First-principles data

[DFT-LDA] AlSiP3 [Pnma, no. 62] (remark: doubtful: it includes the strain energy of another functional's geometry): E_form = -0.35 eV per atom
[PET-OMat-S (machine-learned potential)] Ga3Al2N2SbP2 [Cm]: cell volume per atom = 17.6 A^3/atom
[r²SCAN] RbLiRuF6 [P312, no. 149]: E_form = -2.56 eV per atom
[PET-OMAD-S (machine-learned potential)] Hf3TaC2N2 [Cmmm, no. 65], V(Hf) (q = 0) defect (next to 2 C and 4 N), 32-atom cell, from the pure elements: E_f = 3.66 eV